formula  system  theory  remark  result
uncovered (110) face of tantalum  surface Ta atom (bonded to H and 10 Ta; level with the adsorbate-free surface's top heavy atom; one of 2 alike) beside reacted GaEt3 (split into C2H5Ga (on Ta), C2H5 (on Ta), C2H4 (on Ta) and H (on Ta)), adsorption density 0.81 nm⁻²  PBEsol ΔSCF on r2SCAN+rVV10 geometries  its lab check passed, but had no case like this; other products may be lower  binding energy of the Ta 4f7/2 photoemission line (zero at the Fermi level, calibrated using one measured line) 21.98 eV; Ta 4f7/2 chemical shift referenced to the substrate's own Ta 4f7/2 line 0.41 eV
TaN(100) (cubic, clean, distorted)  surface Ta atom (bonded to 5 N, and to O of the adsorbate; 0.6 Å below the adsorbate-free surface's top heavy atom; one of 3 alike) beside intact adsorbed Si(OEt)4, adsorption density 0.65 nm⁻²  r2SCAN ΔSCF on r2SCAN+rVV10 geometries  its lab check passed, but had no case like this; the thin slab distorts; the surface is metastable, as it has a lower form; the slab is probably too thin, so it may be 0.4 eV off; its calibration, in a metal, may not carry over  binding energy of the Ta 4f7/2 photoemission line (zero at the Fermi level, calibrated using one measured line) 23.97 eV
hydroxylated α-Al2O3(0001), with 15.3 bridging OH per nm²  Ta atom (in Br5Ta; bonded to 5 Br, and to O of the surface) of reacted TaBr5 (turned into Br5HOTa (with OH from the slab, with no bond to the surface)), coverage 0.73 per nm²  r2SCAN ΔSCF on r2SCAN+rVV10 geometries  its lab check passed, but had no case like this; its calibration, in a metal, may not carry over; other products may be lower; less sure, as electrons probably drifted into a level that the hole pulls down; less sure for a transition metal in a compound  Ta 4f7/2 BE (vs. E_vac of the adsorbate-free surface, one-point calibration to experiment) 30.62 eV
amorphous Ta2O5 with 4.7 OH groups/nm²  surface Ta atom (bonded to 6 O; 3.8 Å below the adsorbate-free surface's top heavy atom) beside the adsorbed product of the step O-H* + O-Ta(NtBu)(NEt2)2* → (O)2Ta(NtBu)(NEt2)* + HNEt2 (earlier: Ta(NtBu)(NEt2)3 binds at O-H and loses NEt2 as HNEt2), adsorption density 0.79 nm⁻²  HSE06 ΔSCF on r2SCAN+rVV10 geometries  its lab check passed, but had no case like this; one small patch, and a learned potential made the glass; the surface is metastable, as it has a lower form; its calibration, in a metal, may not carry over; the product may have lower forms; less sure for a transition metal in a compound  Ta 4f7/2 BE (vs. E_vac of the adsorbate-free surface, one-point calibration to experiment) 31.11 eV